We ran PBEsol+U on CrSnRuO6 (space group P42nm) and found that its highest LO frequency of the IR-active modes is 721 cm^-1. We ran r2SCAN+U and HSE06 on CdVO3 (space group Pnma) and found that its highest LO frequency of the IR-active modes is 964 cm^-1. We ran r2SCAN and r2SCAN+rVV10 on BaMg2Sb2 (space group P-3m1) and found that its highest LO frequency of the IR-active modes is 265 cm^-1. We ran r2SCAN and r2SCAN+rVV10 on AgAsSe3F6 (space group C2/m) and found that its highest LO frequency of the IR-active modes is 716 cm^-1. When Zn3InAlO6 (space group R3m) is calculated with DFT-r2SCAN, the highest LO frequency of the IR-active modes is 743 cm^-1. We ran r2SCAN+U and HSE06 on Ba2MnO3 (space group C2/c) and found that its highest LO frequency of the IR-active modes is 612 cm^-1. We ran r2SCAN and r2SCAN+rVV10 on KZnSb (space group P-6m2) and found that its highest LO frequency of the IR-active modes is 231 cm^-1. We ran r2SCAN and r2SCAN+rVV10 on TlC6OF5 (space group P-1) and found that its highest LO frequency of the IR-active modes is 1665 cm^-1. We ran r2SCAN and HSE06 on LiSr2Fe2N3 (space group C2/c) and found that its highest LO frequency of the IR-active modes is 691 cm^-1. We ran r2SCAN and r2SCAN+rVV10 on ErAgP2Se6 (space group P-31c) and found that its highest LO frequency of the IR-active modes is 454 cm^-1. We ran DFT-r2SCAN on YAlO3 (space group Imma) and found that its highest LO frequency of the IR-active modes is 803 cm^-1. We ran r2SCAN and r2SCAN+rVV10 on Cd2TeS (space group I-42d) and found that its highest LO frequency of the IR-active modes is 288 cm^-1. When AuScTe2 (space group P-421m) is calculated with r2SCAN and r2SCAN+rVV10, the highest LO frequency of the IR-active modes is 233 cm^-1. We ran DFT-r2SCAN on CdZn2S3 (space group Cc) and found that its highest LO frequency of the IR-active modes is 337 cm^-1. We ran r2SCAN and r2SCAN+rVV10 on BaAg2SiSe2S2 (space group C2) and found that its highest LO frequency of the IR-active modes is 541 cm^-1. When CaNiF5 (space group C2/c) is calculated with r2SCAN+U and HSE06, the highest LO frequency of the IR-active modes is 735 cm^-1. When CaPdF5 (space group C2/c) is calculated with r2SCAN and HSE06, the highest LO frequency of the IR-active modes is 679 cm^-1. When Zn2InGaO5 (space group P63/mmc) is calculated with DFT-r2SCAN, the highest LO frequency of the IR-active modes is 636 cm^-1. We ran DFT-r2SCAN on BeCdSi2P4 (space group I-4) and found that its highest LO frequency of the IR-active modes is 544 cm^-1. When InGeSe3 (space group P-31m) is calculated with r2SCAN and r2SCAN+rVV10, the highest LO frequency of the IR-active modes is 297 cm^-1. We ran DFT-r2SCAN on hexagonal CaAl2O4 and found that its highest LO frequency of the IR-active modes is 926 cm^-1. We ran r2SCAN and r2SCAN+rVV10 on Sr4Bi2O (space group I4mm) and found that its highest LO frequency of the IR-active modes is 325 cm^-1. We ran DFT-r2SCAN on orthorhombic BaZn2As2 and found that its highest LO frequency of the IR-active modes is 229 cm^-1. When TlBi2Cl7 (space group P-1) is calculated with r2SCAN and r2SCAN+rVV10, the highest LO frequency of the IR-active modes is 284 cm^-1.